formula	case	theory	remark	mean bond distance from surface O to its 2 nearest-neighbor cations [Å]	average Bader charge of 2-fold coordinated surface O [e]	mean bond distance from surface O to its 3 nearest-neighbor cations [Å]	average Bader charge of 3-fold coordinated surface O [e]
a free-standing (110) film of 4 cation layers cut from monoclinic (P21/c) Hf0.5Zr0.5O2	Hf and Zr in alternate planes, bare	r2SCAN+rVV10	not checked against measurements	1.98	-1.25	2.10	-1.31